Simulation summary

an O vacancy near the interface of amorphous HfO2 on amorphous Al2O3, 1.9 Å into the amorphous HfO2 from interface 1, at a site bonded to 3 Hf by HSE (remark: one site in one model; this method missed its lab check) => isotropic Hf-177 hyperfine coupling of the atom with the most spin (charge state -1) 220.9 MHz
vacant O site near the interface of orthorhombic-phase HfO2(100) on amorphous SiO2, 0.7 Å into the orthorhombic HfO2 from interface 1, at a site bonded to 2 Hf by HSE (remark: one site in one model; this method missed its lab check) => isotropic Hf-177 hyperfine coupling of the atom with the most spin (charge state +1) 338.2 MHz